First-principles data

PET-OMat-S (machine-learned potential) gives ordered HfGa₀.₇₅Al₀.₂₅ [#25] a formation energy from the elements of -0.47 eV per atom.
r2SCAN predicts that Zr₂Nb₂CN [#156] has a formation energy from the elements of -0.91 eV per atom.
vdW-DF2 gives Y₃AsO₆ [#148] a formation energy from the elements of -3.26 eV per atom.
TM predicts that Ru₃Si₂B₂ [#65] has a formation energy from the elements of -0.35 eV per atom.
vdW-DF-cx predicts that NaLuTe₂ [#166] (remark: doubtful: it includes the strain energy of another functional's geometry) has a formation energy from the elements of -1.30 eV per atom.
HSE06+D3(BJ) gives Zr2PtS2Se4 [P3m1] (remark: doubtful: it includes the strain energy of another functional's geometry) a formation energy from the elements of -1.27 eV per atom.
HSE06 predicts that Ba₂Ag₄InSn₃ [#115] has a formation energy from the elements of -0.39 eV per atom.
mBEEF gives In2Se3S2 [Cm] (remark: doubtful: it includes the strain energy of another functional's geometry) a formation energy from the elements of -0.22 eV per atom.
HSE06+D3(BJ) predicts that Sr₂TeCl₂ [#164] has a formation energy from the elements of -2.48 eV per atom.
LDA gives URhGa₅ [#123] a formation energy from the elements of -0.43 eV per atom.
RPA@r²SCAN predicts that Nb₆PdGa [#200] has a formation energy from the elements of -0.19 eV per atom.
SevenNet-0 (machine-learned potential) gives Bi₈TeSe₃O₂ [#6] (remark: doubtful: it includes the strain energy of another functional's geometry) a formation energy from the elements of -0.37 eV per atom.
PET-OMat-S (machine-learned potential) gives TiFeGe [#194] a formation energy from the elements of -0.40 eV per atom.
rSCAN predicts that inverse perovskite Ti₃InN (remark: doubtful: it includes the strain energy of another functional's geometry) has a formation energy from the elements of -0.98 eV per atom.
MACE-MPA-0 (machine-learned potential) gives HfCo₄Ge₆ [#121] a formation energy from the elements of -0.29 eV per atom.
LDA predicts that Hf₄PtGa [#97] (remark: doubtful: it includes the strain energy of another functional's geometry) has a formation energy from the elements of -0.56 eV per atom.
MACE-MPA-0 (machine-learned potential) predicts that Cu₃InO₆ [#65] has a formation energy from the elements of -0.85 eV per atom.
LAK predicts that Co₄Rh [#87] (remark: doubtful: it includes the strain energy of another functional's geometry) has a formation energy from the elements of -0.05 eV per atom.
r2SCAN predicts that Ni2GeSi [Pmc21] has a formation energy from the elements of -0.36 eV per atom.
r2SCAN gives Sr₂V₃O₈ [#12] a formation energy from the elements of -2.93 eV per atom.
TM predicts that Pb₂Sn₃HgTe₆ [#12] (remark: doubtful: it includes the strain energy of another functional's geometry) has a formation energy from the elements of -0.27 eV per atom.
MACE-MPA-0 (machine-learned potential) predicts that PdNiSn [P-62m] has a formation energy from the elements of -0.30 eV per atom.
r2SCAN gives Mn₃CoPtNi₇ [#25] a formation energy from the elements of -0.23 eV per atom.
PET-OMAD-S (machine-learned potential) predicts that wurtzite-stannite Cu2ZnGeS4 [Pmn21] has a formation energy from the elements of -0.49 eV per atom.